Calculated properties

formula  space group  case  theory  remark  result
orthorhombic CuSScSe2Sr  Cmcm  selenium-on-sulfur antisite defect (Se(S)), in the growth limit that most favours this defect  r²SCAN with HSE06 band edges  -  E_f(q = 0, E_F = E_VBM) 0.02 eV
Sc3In  Pm-3m  (100) surface, ending in ScIn over 2 Sc and, on the other side, ending in 2 Sc over ScIn  r2SCAN  -  averaged surface energy E_surf 1.25 J/m2; average tensile surface stress (τ_11 + τ_22)/2 1.3 N/m
Cu2GeTe1.467Se1.533  Imm2  random alloy  r²SCAN+rVV10  -  average Cu–Te bond length 2.54 Å; average Cu–Se bond length 2.40 Å; average Ge–Te bond length 2.63 Å; average Ge–Se bond length 2.46 Å
tetragonal Ga2MgN4Sn  I-42m  V(Mg) migration, ion charge: 2, path: the easiest  HSE06 on a learned potential's paths  -  E_mig 4.13 eV
spinel zinc thioaluminate  -  lithium-on-zinc substitution (Li(Zn)), in the growth limit that most favours this defect  r²SCAN with HSE06 band edges  -  E_f(q = +1, E_F = E_VBM) 0.76 eV; E_f(q = -1, E_F = E_VBM) 1.70 eV
orthorhombic BeCdS2  Pna21  sulfur interstitial (S(i))  r²SCAN with HSE06 band edges  -  zero-phonon line for hole capture in charge state -2 2.74 eV; lattice relaxation energy for hole capture by the -2 charge state 0.76 eV; mean phonon energy E_ph for capture of a hole by the -2 charge state 33 meV; lower bound on the Huang–Rhys factor S for hole capture in charge state -2 23.1; classical barrier height E_b for nonradiative h⁺ capture at q = -2 1.30 eV; luminescence band maximum for radiative capture of a hole by the defect with charge -2 1.98 eV
Rb2Cd(SeO3)2  R-3m  interstitial H  r²SCAN with HSE06 band edges  further charges may be stable  ε(+/-) − E_v 3.38 eV; E_c − ε(+/-) 2.06 eV
monoclinic ordered Hf0.5Ti0.5O2  P2/c  titanium interstitial (Ti(i))  r²SCAN with HSE06 band edges  further charges may be stable  ε(+/0) − E_v 3.87 eV; donor ionization energy (+/0) 0.96 eV